single Pd atom adsorbed on Si(111) with a monolayer of H (one atop each top-layer Si atom), surface reaction allowed
functional: DFT-PBEsol
remark: the same calculation in r2SCAN+rVV10 missed its lab check; it reacts with the surface, and a lower structure may well be missing
energy required to remove the adatom from the surface to vacuum as a free atom: 3.86 eV